optB88-vdW//r2SCAN+rVV10 run on Si₀.₅Ge₀.₅(100)-(2×1) with the dangling bond of each dimer atom saturated by one H, reaction Si-H* + SiH3Cl → Si-Cl* + SiH4, slab cell with a surface area of 1.22 nm² (remark: not checked against measurements; one random arrangement of the alloy) finished: reaction energy (from the separated reactants to the adsorbed products) = -0.35 eV, reaction energy (from the separated reactants to the separated products) = -0.14 eV, desorption energy of the gaseous product = 0.21 eV
HSE06-D3(BJ)//r2SCAN+rVV10 run on clean amorphous HfO₂, reaction Ru(PhEt)(Et-chd) → Ru(PhEt)* + Et-chd (Ru(PhEt)(Et-chd) = (1-ethyl-1,4-cyclohexadiene)(ethylbenzene)ruthenium), slab cell with a surface area of 1.19 nm² (remark: not checked against measurements; one patch of a glass that a learned potential made) finished: reaction energy (from the separated reactants to the adsorbed products) = -1.74 eV, reaction energy (from the separated reactants to the separated products) = -0.63 eV, desorption energy of the gaseous product = 1.11 eV
r2SCAN+rVV10 run on clean Co(0001), reaction Mo(NtBu)2(NMe2)2 → C12H29MoN4* + H* (by C-H scission; Mo(NtBu)2(NMe2)2 = bis(tert-butylimido)bis(dimethylamido)molybdenum), slab cell with a surface area of 1.47 nm² (remark: not checked against measurements) finished: reaction energy (from the separated reactants to the adsorbed products) = -2.93 eV
optB88-vdW//r2SCAN+rVV10 run on uncovered cubic TaN(100) in a distorted form, reaction hexyne → C6H9* + H* (by C-H scission, on the surface's metal atoms; hexyne = 3-hexyne), slab cell with a surface area of 1.54 nm² (remark: not checked against measurements; a structure isn't fully relaxed; its electronic state is in doubt; the ideal slab's distortion is peculiar to this cell) finished: reaction energy (from the separated reactants to the adsorbed products) = -2.68 eV
rev-vdW-DF2//r2SCAN+rVV10 run on bare Cu(111), reaction Ru(dmpd)2 → Ru(dmpd)* + dmpd* (Ru(dmpd)2 = bis(2,4-dimethylpentadienyl)ruthenium), 1.48 nm² cell (remark: not checked against measurements) finished: reaction energy (from the separated reactants to the adsorbed products) = -0.62 eV
rev-vdW-DF2//r2SCAN+rVV10 run on OCH₃-terminated α-cristobalite SiO₂(101) (4.9 OCH₃/nm²), reaction OMe* + RuO4 → RuO4(OMe)* (bound by one of its O in the place of that OMe), slab cell with a surface area of 1.63 nm² (remark: not checked against measurements) finished: reaction energy (from the separated reactants to the adsorbed products) = 0.69 eV
r2SCAN+rVV10 run on AlN(0001), with NH2 on three in four of the top Al atoms and NH3 on the rest, carrying the product of N-H* + RuCp2 → N-Ru(C5H5)* + CpH, reaction Ru(C5H5)* + H2 → RuH* + CpH, slab cell with a surface area of 1.00 nm² (remark: not checked against measurements; a structure isn't fully relaxed; the polar slab has an unscreened field; the reference surface relaxed to a lower form) finished: reaction energy (from the separated reactants to the separated products) = 3.30 eV, desorption energy of the gaseous product = 2.34 eV
optB88-vdW//r2SCAN+rVV10 run on hydroxyl-covered wurtzite ZnO(0001) (bridging OH coverage 5.6 nm⁻²), reaction HfCl4 → HfCl3* + Cl* at a full inhibitor layer of aniline (bound by aniline + OH* → C6H6N* + H2O; 4.9 per nm²), less one molecule per cell,, slab cell with a surface area of 1.44 nm² (remark: not checked against measurements; a product has no bond to the surface, and might desorb; a surface atom is drawn up, over an unknown barrier; other bonds change too; the polar slab has an unscreened field) finished: reaction energy (from the separated reactants to the adsorbed products) = -1.59 eV
rev-vdW-DF2//r2SCAN+rVV10 run on bare (100) face of TiN, reaction RuO4 → RuO3* + O* at a full inhibitor layer of (dimethylamino)dimethyl(octyl)silane (bound by SiMe2(nOct)(NMe2) → SiC12H28N* + ½ H2; 1.1 per nm²), less one molecule per cell,, slab cell with a surface area of 1.78 nm² (remark: not checked against measurements; its electronic state is in doubt; other bonds change too) finished: reaction energy (from the separated reactants to the adsorbed products) = -7.65 eV
rev-vdW-DF2//r2SCAN+rVV10 run on a-WO₃ with 4.1 OH/nm² (W native oxide model), reaction O-H* + MoCl5 → O-MoCl4* + HCl at a full inhibitor layer of trimethoxy(propyl)silane (bound by Si(nPr)(OMe)3 + H* → SiC5H13O2* + CH4O; 2.0 per nm²), less one molecule per cell,, slab cell with a surface area of 1.46 nm² (remark: not checked against measurements; one patch of a glass that a learned potential made) finished: reaction energy (from the separated reactants to the separated products) = -0.15 eV
optB88-vdW//r2SCAN+rVV10 run on native oxide of molybdenum, modeled as amorphous MoO₃ with 4.1 OH per nm², reaction O-H* + Ru(EtCp)2 → O-Ru(EtCp)* + EtCpH (Ru(EtCp)2 = bis(ethylcyclopentadienyl)ruthenium) at a full inhibitor layer of pyridine (bound by pyridine → C5H4N* + H*; 2.0 per nm²), slab cell with a surface area of 1.46 nm² (remark: not checked against measurements; a structure isn't fully relaxed; its electronic state is in doubt; one patch of a glass that a learned potential made) finished: reaction energy (from the separated reactants to the separated products) = 0.99 eV
rev-vdW-DF2//r2SCAN+rVV10 run on amorphous Al₂O₃ film surface with an areal OH density of 7.2/nm², reaction [C6H5O3P]H* + MoCl5 → [C6H5O3P]MoCl4* + HCl at a full inhibitor layer of phenylphosphonic acid (bound by PhPO3H2 + OH* → PC6H6O3* + H2O; 3.6 per nm²), less one molecule per cell,, slab cell with a surface area of 1.11 nm² (remark: not checked against measurements; one patch of a glass that a learned potential made; the reference layer relaxed to a lower form; the slab has a lower form) finished: reaction energy (from the separated reactants to the separated products) = 0.03 eV